Simulation summary

Compound, Symmetry, Functional, Largest local moment [μ_B], Magnetization [T], Magnetic energy difference ΔE = E_other − E_FM (lowest-energy other order) [meV per magnetic atom]
CoF2·2H2O, "C2/m, #12", r2SCAN+rVV10, 2.58, 0.00, -2